First-principles data

Within rev-vdW-DF2, Al(CH3)2Cl* → Al(CH3)Cl* + CH3* on the (110) face of RhAl, Al/Rh-terminated, with 5.9 Cl nm⁻² preadsorbed (1.01 nm² cell) (remark: the barrier may be too high, as the path starts above the reactants' lowest state; the layer rearranges into a higher form than its reference, and a lower one may exist) is found to have an Al-C bond length in the transition state (breaking bond) of 2.81 Å, a magnitude of the imaginary vibrational wavenumber at the saddle point, slab kept rigid of 13 1/cm, a transition-state net Bader charge of the adsorbate of 0.33 e and a zero-point energy correction to the forward activation energy of -0.03 eV. Within rev-vdW-DF2, the step Al(CH3)3I* + Cu* -> Al(CH3)2I* + Cu(CH3)* over Al/Cu-terminated η2-CuAl(001), axes b < c < a (remark: the barrier may be too low, as DFT didn't follow the whole path) is found to have an Al-C bond length in the transition state (breaking bond) of 3.06 Å, a C-Cu bond length in the transition state (forming bond) of 2.89 Å, a magnitude of the imaginary vibrational wavenumber at the saddle point, slab kept rigid of 75 1/cm, a transition-state net Bader charge of the adsorbate of -1.03 e and a zero-point energy correction to the forward activation energy of -0.03 eV. AlH(CH3)2* → AlH(CH3)* + CH3* on I-precovered, Al-terminated Al3Ti(110) (6.4 I/nm²) (1.4 nm² cell) was studied in rev-vdW-DF2 (remark: the layer has a lower arrangement that the search missed; the surface itself rearranges; counts from the reactant's rearranged layer), where its Al-C bond length in the transition state (breaking bond) equals 2.17 Å, its magnitude of the imaginary vibrational wavenumber at the saddle point, slab kept rigid equals 90 1/cm, its transition-state net Bader charge of the adsorbate equals -0.11 e and its zero-point energy correction to the forward activation energy equals -0.01 eV. the reaction Al(CH3)ClI* → AlClI* + CH3* on Al-terminated D023-ZrAl3(110) was studied in rev-vdW-DF2, where its Al-C bond length in the transition state (breaking bond) equals 2.58 Å, its magnitude of the imaginary vibrational wavenumber at the saddle point, slab kept rigid equals 104 1/cm, its transition-state net Bader charge of the adsorbate equals -1.34 e and its zero-point energy correction to the forward activation energy equals -0.01 eV.